Simulation summary

HSE06 (partly with r2SCAN force constants) + T-matrix and Boltzmann transport predicts that a boron interstitial in carbon (C) (space group Fd-3m, no. 227) (uncharged, spin moment 1 μB per defect, 1e20 defects per cm³) (remark: the same calculation in r2SCAN missed its lab check; leaves out scattering by the defect's spin or reorientation; from a small supercell, whose images affect the defect strongly) has a mean defect scattering rate of 4 THz phonons of 0.69 ns⁻¹, a mean defect scattering rate of 6 THz phonons of 4.9 ns⁻¹, a mean defect scattering rate of 8 THz phonons of 35 ns⁻¹, a mean defect scattering rate of 12 THz phonons of 140 ns⁻¹, a mean defect scattering rate of 16 THz phonons of 170 ns⁻¹ and a mean defect scattering rate of 24 THz phonons of 120 ns⁻¹.
r2SCAN + T-matrix and Boltzmann transport gives a silicon substitutional on nitrogen in c-boron nitride (1 × 10^20 defects per cm^3, each with charge +2 and 3 unpaired electrons, no phonon scattering by free carriers) (remark: this method missed its lab check on dopants that give free carriers; the defect's scattering is probably a little low; leaves out scattering by the defect's spin or reorientation) a mean defect scattering rate of 3 THz phonons of 0.14 ns⁻¹, a mean defect scattering rate of 4 THz phonons of 0.48 ns⁻¹, a mean defect scattering rate of 6 THz phonons of 3.3 ns⁻¹, a mean defect scattering rate of 8 THz phonons of 29 ns⁻¹, a mean defect scattering rate of 12 THz phonons of 110 ns⁻¹ and a mean defect scattering rate of 16 THz phonons of 150 ns⁻¹.
PBEsol (partly with r2SCAN force constants) + T-matrix and Boltzmann transport gives a vacancy on O's site in ZnInGaO4 (space group R3m) (ordered model, (3 Ga + 1 Zn)-coordinated O site, neutral, 1e20 defects/cm³) (remark: the same calculation in r2SCAN missed its lab check; the real, disordered material conducts heat much less well; a lower structure may have been missed; this charge state may not be the stable one) a mean defect scattering rate of 0.5 THz phonons of 0.022 ns⁻¹, a mean defect scattering rate of 1 THz phonons of 0.33 ns⁻¹, a mean defect scattering rate of 1.5 THz phonons of 1.8 ns⁻¹, a mean defect scattering rate of 2 THz phonons of 8.2 ns⁻¹, a mean defect scattering rate of 3 THz phonons of 51 ns⁻¹ and a mean defect scattering rate of 4 THz phonons of 32 ns⁻¹.
r2SCAN + T-matrix and Boltzmann transport gives a calcium substitutional on gallium in zinc-blende gallium arsenide (space group F-43m, no. 216) (q = -1, n_def = 1 × 10²⁰ cm⁻³, no scattering by free carriers) (remark: this method missed its lab check on dopants that give free carriers; the defect's scattering is probably a little low) a mean defect scattering rate of 0.5 THz phonons of 0.21 ns⁻¹, a mean defect scattering rate of 1 THz phonons of 7.6 ns⁻¹, a mean defect scattering rate of 1.5 THz phonons of 190 ns⁻¹, a mean defect scattering rate of 2 THz phonons of 100 ns⁻¹, a mean defect scattering rate of 3 THz phonons of 56 ns⁻¹ and a mean defect scattering rate of 4 THz phonons of 5.2 ns⁻¹.
PBEsol (partly with r2SCAN force constants) + T-matrix and Boltzmann transport predicts that a zinc substitutional on silicon in β-silicon carbide (charge q = 0, 2S = 2, n_def = 1×10²⁰ cm⁻³) (remark: the same calculation in r2SCAN missed its lab check; leaves out scattering by the defect's spin or reorientation; rough, as its spin state depends on the k-points) has a mean defect scattering rate of 2 THz phonons of 1.2 ns⁻¹, a mean defect scattering rate of 3 THz phonons of 11 ns⁻¹, a mean defect scattering rate of 4 THz phonons of 240 ns⁻¹, a mean defect scattering rate of 6 THz phonons of 160 ns⁻¹, a mean defect scattering rate of 8 THz phonons of 110 ns⁻¹ and a mean defect scattering rate of 12 THz phonons of 100 ns⁻¹.
HSE06 (partly with r2SCAN force constants) + T-matrix and Boltzmann transport gives a phosphorus substitutional on aluminum in wurtzite aluminum nitride (q = +2, n_def = 1 × 10²⁰ cm⁻³, no scattering by free carriers) (remark: the same calculation in r2SCAN missed its lab check on dopants that give free carriers; the defect's scattering is probably a little low) a mean defect scattering rate of 2 THz phonons of 0.048 ns⁻¹, a mean defect scattering rate of 3 THz phonons of 0.33 ns⁻¹, a mean defect scattering rate of 4 THz phonons of 1.3 ns⁻¹, a mean defect scattering rate of 6 THz phonons of 11 ns⁻¹, a mean defect scattering rate of 8 THz phonons of 55 ns⁻¹ and a mean defect scattering rate of 12 THz phonons of 66 ns⁻¹.
PBEsol (partly with r2SCAN force constants) + T-matrix and Boltzmann transport gives a lithium substitutional on zinc in zincite (zinc oxide) (q = -1, n_def = 1 × 10²⁰ cm⁻³, no scattering by free carriers) (remark: the same calculation in r2SCAN missed its lab check on dopants that give free carriers; the defect's scattering is probably a little low; the longest shear waves are probably too slow) a mean defect scattering rate of 0.5 THz phonons of 0.016 ns⁻¹ and a mean defect scattering rate of 1 THz phonons of 0.25 ns⁻¹.
PBEsol (partly with r2SCAN force constants) + T-matrix and Boltzmann transport predicts that Zr on Si's site in diamond cubic Si (space group Fd-3m) (neutral, Zr relaxed off the site, 1e20 defects/cm³) (remark: the same calculation in r2SCAN missed its lab check; from a small supercell, whose images affect the defect strongly) has a mean defect scattering rate of 1 THz phonons of 0.57 ns⁻¹, a mean defect scattering rate of 1.5 THz phonons of 4.0 ns⁻¹, a mean defect scattering rate of 2 THz phonons of 30 ns⁻¹, a mean defect scattering rate of 3 THz phonons of 220 ns⁻¹, a mean defect scattering rate of 4 THz phonons of 160 ns⁻¹ and a mean defect scattering rate of 6 THz phonons of 150 ns⁻¹.